DFT results

With HSE06, we obtain for B substituting for Ga (next to 4 As) in Ga2Al4As5Sb in R3 (1 in 8) a calculated maximum bandgap in the neighbourhood of the Fermi energy of 1.371 eV and a calculated gap between the highest occupied and lowest unoccupied levels of 1.371 eV.

Calculations on neutral interstitial F in CsZnAs in P63/mmc (24-atom cell) with LDA (remark: doubtful) yield a calculated maximum bandgap in the neighbourhood of the Fermi energy of 0.212 eV.

Calculations on Cl substituting for S in a sheet of ZrS2 (1 in 24) with GAM yield a calculated maximum bandgap in the neighbourhood of the Fermi energy of 1.465 eV and a calculated gap between the highest occupied and lowest unoccupied levels of 0.000 eV.

Calculations on a neutral Sn vacancy (8-fold site) in CsRb3Cd2Sn2 in Pm (32-atom cell) with HSE06 (remark: doubtful) yield a calculated maximum bandgap in the neighbourhood of the Fermi energy of 0.292 eV and a total magnetization of the cell of 0.000 Bohr magnetons.

With B3LYP, we obtain for a neutral P vacancy in AlPO4 in Cmcm (48-atom cell) a calculated maximum bandgap in the neighbourhood of the Fermi energy of 3.745 eV, a calculated gap between the highest occupied and lowest unoccupied levels of 2.823 eV, a total magnetization of the cell of 5 Bohr magnetons and a largest single-site spin moment (m_max) of 1.274 Bohr magnetons. Experimentally, undoped AlPO4 (phase not stated) has an optical gap of 8.1 eV.

Calculations on a Te atom occupying a Sb lattice site (site 2 of 2) in SbS2 in C2/m (1 in 12) with HSE06+D3(BJ) yield a calculated maximum bandgap in the neighbourhood of the Fermi energy of 1.011 eV and a calculated gap between the highest occupied and lowest unoccupied levels of 0.000 eV.

With LDA, we obtain for Sc substituting for Cd in chalcopyrite CdSiAs2 in I-42d (1 in 8) a calculated maximum bandgap in the neighbourhood of the Fermi energy of 0.672 eV and a calculated gap between the highest occupied and lowest unoccupied levels of 0.000 eV. In the lab, undoped CdSiAs2 (chalcopyrite, I-42d) shows a band gap of 1.55 eV (298 K, direct).

Calculations on ZnSe in P42/mnm with PBEsol+D3(BJ) yield a calculated maximum bandgap in the neighbourhood of the Fermi energy of 1.319 eV and a calculated gap between the highest occupied and lowest unoccupied levels of 1.319 eV. Measurements on ZnSe (cubic, F-43m) find a band gap of 2.6 eV.